DFT results

- cubic CoO₄Sc₂ (Fd-3m, No. 227): r2SCAN+U net moment 0.0 μB per atom
- triclinic Br₆InK₂V (P-1, No. 2): r2SCAN+U+rVV10 net moment 0.0 μB per atom
- TaNb2Se2S4 (P3m1): r2SCAN+rVV10 net moment 0.3 μB per atom
- orthorhombic Br₂ORu (Immm, No. 71): r2SCAN+rVV10 net moment 0.0 μB per atom
- Y2ZrInN (P4/mmm): r²SCAN net moment 0.0 μB per atom
- orthorhombic BCsGd₂Na₂O₁₁P₂ (Cmcm, No. 63): r²SCAN net moment 0.0 μB per atom
- CoAlAm3S7 (P63): r²SCAN net moment 1.6 μB per atom
- monoclinic F₇Li₂Rb₂Sr (C2/m, No. 12): r²SCAN net moment 0.1 μB per atom
- monoclinic Cl₄F₂TaTl₂ (C2/m, No. 12): r2SCAN+rVV10 net moment 0.0 μB per atom
- tetragonal InO₈PaV₂ (I-4, No. 82): r²SCAN net moment 0.2 μB per atom
- Sc12Os3Br16 (P-1): r2SCAN+rVV10 net moment 0.1 μB per atom
- tetragonal K₂O₄Pu (I4/mmm, No. 139): r2SCAN+U net moment 0.0 μB per atom
- PuIr2Si2 (P4/nmm): r²SCAN net moment 0.0 μB per atom
- ludlamite Fe₃(PO₄)₂·4H₂O: r2SCAN+U net moment 0.0 μB per atom
- La2GdB10O19 (C2): r²SCAN net moment 0.2 μB per atom
- tetragonal InRu₂Y₅ (I4/mcm, No. 140): r²SCAN net moment 0.0 μB per atom
- MgNi8 (I4/mmm): r²SCAN net moment 0.5 μB per atom
- monoclinic Ag₂F₆NiSr (P2₁/c, No. 14): r2SCAN+U net moment 0.2 μB per atom
- orthorhombic CuFe₅Hf₆ (Immm, No. 71): r²SCAN net moment 0.0 μB per atom
- hexagonal Sc₁₀Sn₃Te₃ (P-62m, No. 189): r²SCAN net moment 0.2 μB per atom
- triclinic F₁₂K₅Np₂ (P-1, No. 2): r2SCAN+U net moment 0.4 μB per atom
- monoclinic F₉MnTi₂ (C2/m, No. 12): r2SCAN+U net moment 0.5 μB per atom
- orthorhombic B₂EuIr₂ (Fddd, No. 70): r²SCAN net moment 1.4 μB per atom
- RbCe2Se3 (P63/mmc): r2SCAN+rVV10 net moment 0.0 μB per atom
- tetragonal Cl₅Fr₂MoO (I4mm, No. 107): r2SCAN+U+rVV10 net moment 0.0 μB per atom
- tetragonal FeNb₂W (P4/mmm, No. 123): r²SCAN net moment 0.3 μB per atom
- monoclinic AmCl₆K₂ (P2₁/c, No. 14): r2SCAN+rVV10 net moment 0.6 μB per atom
- Hf2Ti3Sb2 (C2/m): r²SCAN net moment 0.0 μB per atom
- orthorhombic Al₅Co₆Zr (Cmmm, No. 65): r²SCAN net moment 0.0 μB per atom
- orthorhombic GeNi₁₄Pt (Amm2, No. 38): r²SCAN net moment 0.6 μB per atom
- tetragonal FeMnPt₆ (P4/mmm, No. 123): r²SCAN net moment 1.2 μB per atom
- monoclinic C₂₀H₁₂CuN₂O₄ (P2₁/c, No. 14): r2SCAN+rVV10 net moment 0.0 μB per atom